First-principles data

Task: estimate the MS-PBEl result for Sb substituting for Si in LiNi2Si [Fm-3m] (1 in 8).
Answer: D(E) averaged from about 0.4 eV below to about 0.4 eV above E_F 0.553 states/eV per atom

Q: What does r2SCAN+rVV10 give for Sb replacing Te (next to 1 Cd and 3 Zn) in MgCd2ZnTe4 [R3m, no. 160] (1 out of 16)?
A: The substitutional energy is 1.7 eV.

Q: What does PBEsol give for a neutral Si vacancy (next to 2 Ge, 1 Si and 1 Sn) in Si4Ge3Sn [Amm2] (32-atom cell, from the pure elements)?
A: The formation enthalpy is 1.1 eV.

Task: estimate the PBEsol result for vanadium replacing Mo in Ta5Mo [P-3m1, no. 164] (1 out of 6).
Answer: substitutional energy 0.5 eV

Q: What does HSE06 give for Ge replacing Ga in Ca3GaO [Pm-3m, no. 221] (1 out of 8) (remark: doubtful)?
A: The D(E) averaged from about 0.4 eV below to about 0.4 eV above E_F is 0.380 states/eV per atom.

Task: estimate the PBEsol result for Ge replacing Ga in Sc10Ga3As3 [P-62m, no. 189] (1 out of 6).
Answer: substitutional energy -0.9 eV

Q: What does PBEsol give for the neutral S vacancy in KVS2O8 [R-3, no. 148] (36-atom simulation cell)?
A: The total spin moment m_s of the cell is 0.000 μ_B and the maximum spin magnetic moment on a single atom is 1.193 μ_B.

Task: estimate the r²SCAN result for NiAl2 [C2/m].
Answer: lattice parameter a 13.34 Å, b 2.779 Å, c lattice constant 4.460 Å, ρ 4.707 g/cm3, mean NN distance 2.477 Å and β angle of the conventional unit cell 106.0 deg